Calculated properties

* Ag₃ReCl₇ in Cm, No. 8: r2SCAN+rVV10 distance to the next valence band of its spin 0.01 eV